Y4Ga3Au in Cm, No. 8 by HSE06 (remark: doubtful: the cell and its end members may not have kept one structure) → mixing energy relative to YGa and YAu in the Cmcm structure 37.77 meV atom⁻¹
Y2GaAu in Amm2, No. 38 by PBEsol (remark: doubtful: the cell and its end members may not have kept one structure) → mixing energy relative to YGa and YAu in the Cmcm structure 25.61 meV atom⁻¹